## single Co atom adsorbed on the Pt(111) surface at 1/4 ML N coverage
GGA-PBEsol results
remark: the same calculation in r2SCAN+rVV10 missed its lab check on metal adatoms; the added element's arrangement is assumed
energy change on adsorbing an isolated atom on the surface (negative if bound): -4.337 eV

## W(001)/orthorhombic Hf0.5Zr0.5O2/W(001) stack with 6.0 extra O atoms per nm², O atom (bonded to 2 W at 2.03 to 2.45 Å and 2 Hf at 2.12 to 2.35 Å; 2.4 Å from the defect's centre; 1.7 Å into the orthorhombic Hf0.5Zr0.5O2 from the electrode's outer plane that the polarization points away from) at interstitial H (0.9 Å outside the electrode's outer plane that the polarization points away from) in a stack
LAK ΔSCF on r²SCAN geometries results
remark: atoms' shifts narrowly missed their lab check; one small model of the interface; the stack has a lower, rebuilt form; the oxide's binding energies are probably too high
O 1s BE (vs. EF, calibrated to one measured line): 529.93 eV

## gaseous TaCl3(NMe2), name: trichloro(dimethylamido)tantalum
G0W0@ωB97X-D3(BJ)//ωB97X-D3(BJ) results
remark: not checked against measurements
binding energy of the occupied level numbered 19 from the HOMO, degenerate sets counted once: 23.8 eV
binding energy of the occupied level numbered 20 from the HOMO, degenerate sets counted once: 24.4 eV
binding energy of the occupied level numbered 21 from the HOMO, degenerate sets counted once: 28.2 eV

## gaseous ZnH(NEt2), name: (diethylamido)hydridozinc
binary-encounter-Bethe (BEB) theory on G0W0 levels//ωB97X-D3(BJ) results
remark: not checked against measurements
total electron ionization cross section at 50 eV: 16.2 Å²
total electron ionization cross section at 70 eV: 17.3 Å²
total electron ionization cross section at 100 eV: 17.1 Å²
total electron ionization cross section at 200 eV: 14.1 Å²
total electron ionization cross section at 500 eV: 8.70 Å²
total electron ionization cross section at 1000 eV: 5.43 Å²

## SiO2(101) (α-cristobalite, 4.9 Cl nm⁻²), Al atom (in CH3AlCl; bonded to C and Cl, and to 2 Cl of the surface) of reacted AlMe2Cl (split into CH3AlCl2 (with Cl from the slab, on Cl) and CH3 (on Si)), coverage 0.61 per nm²
r²SCAN ΔSCF on r²SCAN+rVV10 geometries results
remark: its lab check passed, but had no case like this; its calibration, in a metal, may not carry over; other products may be lower
Al 2p3/2 binding energy (referenced to the vacuum level of the adsorbate-free surface, calibrated to one measured line): 80.25 eV

## Cl dopant at the O site of amorphous Ga-Zn-O with cation ratio Ga:Zn = 1:1, mean over sites
r2SCAN meta-GGA results
remark: a learned potential made the glass; not checked against measurements
Fermi level, counted upwards from the conduction band minimum, at which the ion takes two electrons and parts into a neutral O vacancy and a distant ion (charge +1): 0.31 eV

## bare AlN(10-10), Al atom (bonded to 2 C, and to N of the surface) of intact adsorbed AlEt3, coverage 1.08 per nm²
HSE06 ΔSCF on r²SCAN+rVV10 geometries results
remark: its lab check passed, but had no case like this; partly dissociated, with a bond stretched by over 18%; at best metastable, as a reacted form is lower
binding energy offset of the aluminum 2p3/2 photoemission peak from the substrate's own peak: 0.69 eV

## bimolecular gas-phase exchange B(CH2CH3)(CH3)2 + Zn(C2H5)2 → B(CH2CH3)2(CH3) + Zn(C2H5)(CH3)
ωB97M-V//ωB97X-D3(BJ) results
remark: not checked against measurements
enthalpy of the singlet transition state for step 2 of 2 relative to the separated reactants at 298 K: 6.2 kJ/mol

## hydroxyl-terminated bixbyite In2O3(111) with 3.4 bridging OH groups per square nanometer, In atom (in C2H6InO3; bonded to 2 C, and to 2 O of the surface) of the adsorbed product of the step O-InMe2* + O3 → O-InMe(CH2-OOOH)* (earlier: InMe3 binds at O-H and loses Me as CH4), coverage 0.56 per nm²
HSE06 ΔSCF on r²SCAN+rVV10 geometries results
remark: not checked against measurements; the product may have lower forms
In 3d5/2 binding energy shift relative to In bonded to 3 C in gas-phase trimethylindium: -1.24 eV

## 4H-silicon carbide, Be substitutional on Si next to a Cl substitutional on C (Be_{Si}–Cl_{C}), 4H polytype, charge 0, spin 1/2, on the hexagonal site of C and the quasi-cubic site of Si, about C1 symmetry, nucleus: C with 4 Si at 1.83 to 1.90 Å, 1.83 Å from the atom with the most spin, the higher in isotropic coupling's size of 2 such
HSE06 hybrid DFT results
smallest-magnitude principal value of the ¹³C hyperfine tensor: 23.6 MHz
middle principal component of the carbon-13 HFC tensor (ordered by magnitude): 23.8 MHz
largest-magnitude principal component of the carbon-13 HFC tensor: 30.1 MHz
core-polarization contribution to the ¹³C isotropic hyperfine coupling constant: -0.34 MHz

## the reaction Mo((CH3)3CN)2Cl2* → Mo((CH3)3CN)2Cl* + Cl* on Mo(110) precovered with 24.0 B per nm², 1.75 nm² cell
optB88-vdW//rev-vdW-DF2 results
remark: the same calculation in rev-vdW-DF2 missed its lab check on clean surfaces' barriers; the barrier may be far too high, as the path may not begin at the reactant's lowest pose; the search may have missed a lower arrangement of the layer; no saddle was found on the path; the clean surface's value is doubtful
change in energy of the proposed path's highest point on going from the clean to the covered surface, both measured from the gas: 2.87 eV

## amorphous InGaZnO4 with 6.9 OH/nm², band of the antisymmetric W-F stretch of F bonded to W (mixed with the W-O stretch of OH bonded to Ga and W; the lower in wavenumber of 2 such; one mode per cell) at the reacting site after the step O-WF5* + H2O → O-WF4(OH)* + HF (earlier: WF6 binds at O-H and loses F as HF), 1.2 nm² cell
r²SCAN+rVV10 results
remark: not checked against measurements; one small patch, and a learned potential made the glass; the product may have lower forms
IR intensity per cell with the field normal to the surface: 0.6 km/mol

## transfer of one chlorine atom from CoCl2* to the surface, leaving CoCl*, on H-modified CoSi(100) (Co/Si-terminated, 15.4 preadsorbed H/nm²), 1.17 nm² cell
optB88-vdW//rev-vdW-DF2 results
remark: this method puts whole depositions too far uphill; the program warned about an electronic state
reaction energy for separately adsorbed reactants and products: 0.27 eV

## gas-phase transfer of the ethyl ligand from CpRu(CO)2Et to GeH4, yielding CpRu(CO)2H and GeH3CH2CH3
transition-state theory with Eckart tunneling on PBE0-D3(BJ)//ωB97X-D3(BJ) results
remark: not checked against measurements; part of the path wasn't followed, so the barrier may be higher
log10 of the bimolecular rate constant in cm³/(molecule·s) at 100 °C (high-pressure limit): -39.2
log10 of the bimolecular rate constant in cm³/(molecule·s) at 200 °C (high-pressure limit): -33.7
log10 of the bimolecular rate constant in cm³/(molecule·s) at 300 °C (high-pressure limit): -30.1
log10 of the bimolecular rate constant in cm³/(molecule·s) at 400 °C (high-pressure limit): -27.6

## gas-phase oxidative addition of H2S to Rh(acac) giving RhH(acac)(SH), acac: acetylacetonate
ωB97X-D3(BJ) results
remark: a ground state's spin is unsure
ΔSTS (298 K, 1 bar, singlet, step 2 of 2, vs. separated reactants): -166.2 J/(mol K)
vibrational zero-point term in H(TS) − H(separated reactants) for elementary step 2 of 2 along the singlet route: 4.1 kJ/mol

## dimolybdenum carbide [Pbcn], Rh at an interstitial site (Rh_{i})
r2SCAN meta-GGA results
partial charge on rhodium from Bader analysis: -0.58 e
local magnetic moment on Rh: 0 μB
defect relaxation volume: 16.3 Å³
minimum Rh-Mo distance: 2.27 Å
minimum Rh-C distance: 2.37 Å